First-principles data

PBEsol run on Al [Fm-3m], adsorbed atomic Cl on the (111) surface, unreconstructed, with the B step (close-packed, with a triangular microfacet), on the vicinal (332) surface with terraces 13.1 Å wide, one Cl per 8.5 Å of step, with Cl at the step, bonded to 1 Al of the step's edge (remark: not checked against measurements) finished: ΔE vs. lowest-energy terrace site = -0.36 eV
PBEsol run on RuAl [Pm-3m], adsorbed atomic N on the (110) surface, unreconstructed, with the step along [1-11], on the vicinal (5 4 -1) surface with terraces 10.9 Å wide, one N per 10.3 Å of step, with N in the terrace's middle, bonded to 2 Ru of the terrace (remark: not checked against measurements) finished: ΔE vs. lowest-energy terrace site = 0.03 eV
RPBE on rescaled PBEsol geometries run on cobalt [Fm-3m], atomic fluorine adsorbed on the (111) surface, step-bound F* with 2 Co of the edge row in its first shell, 1 F* per 7.3 Å of close-packed B step (triangular microfacet), unreconstructed vicinal (332), 11.3 Å terraces (remark: not checked against measurements) finished: ΔE vs. lowest-energy terrace site = -0.56 eV
r2SCAN+rVV10 on rescaled PBEsol geometries run on molybdenum [Im-3m], atomic bromine adsorbed on the (110) surface, unreconstructed vicinal (5 4 -1) face with terraces 11.5 Å across, ledges along [1-11] decorated with one Br per 8.1 Å, each binding to 2 edge-row Mo and 1 terrace Mo (remark: not checked against measurements) finished: ΔE vs. lowest-energy terrace site = -0.10 eV